First-principles data

Q: What does PBE give for MgPbPt$_{6}$O$_{8}$ (Pm-3, No. 200)?
A: The enthalpy of formation is -0.69 eV atom⁻¹.

Task: estimate the PBEsol result for baddeleyite titanium dioxide (remark: doubtful: it includes the strain energy of another functional's geometry).
Answer: enthalpy of formation -3.32 eV atom⁻¹
Experiment gives TiO2 (phase not stated) a formation enthalpy of -939.7 kJ/mol (298.15 K).